DFT results

Formula  Space group  Method  Result  observed
Ag₂VO₄  No. 2  DFT-HSE06  computed direct gap E_g^dir 1.15 eV  -
Zn₄MnS₅  No. 156  DFT-r2SCAN  computed direct gap E_g^dir 2.21 eV  -
Li₆NiCl₈  No. 225  r2SCAN+rVV10  computed direct gap E_g^dir 2.69 eV  -
Cs2MoO4  C2/m  DFT-HSE06  computed direct gap E_g^dir 6.26 eV; mass per unit volume 4.24 g/cm^3  Cs2MoO4 (orthorhombic, Pnma): density = 4.36 g/cm³ (ceramic, 298 K, theoretical density from X-ray lattice parameters, powder XRD)
Li₃CuO₂  No. 72  DFT-HSE06  computed direct gap E_g^dir 3.14 eV  -
Cs2NbSeCl5  I4mm  DFT-HSE06  computed direct gap E_g^dir 2.82 eV; mass per unit volume 3.38 g/cm^3  -
Sc(CN₂)Cl  No. 65  DFT-HSE06  computed direct gap E_g^dir 3.69 eV  -
KLiBe2H6  I4/mmm  DFT-HSE06  computed direct gap E_g^dir 4.15 eV  -
Cs2ThF6  C2/m  DFT-HSE06  computed direct gap E_g^dir 8.44 eV; mass per unit volume 5.15 g/cm^3; energy relative to competing phases 27 meV per atom  -
Cs₄Cr₆S₇  No. 187  r2SCAN+rVV10  computed direct gap E_g^dir 0.53 eV  -
cubic sodium tetraselenoantimonate  -  DFT-HSE06  computed direct gap E_g^dir 1.99 eV  -
rutile-type magnesium dihydride  -  r2SCANh  computed direct gap E_g^dir 5.94 eV; mass per unit volume 1.46 g/cm^3; energy relative to competing phases -274 meV per atom  density = 1.45 g/cm³